DFT results

cadmium zinc telluride (CdZnTe2) (space group Cm), Al substitutional on Zn, on the 2a site, fractional coordinates 0.75, 0, 0.42
functional: r2SCAN+rVV10 with HSE06 band edges
transition level above valence band (+1/0): 1.82 eV
transition level below conduction band (+1/0): 0.02 eV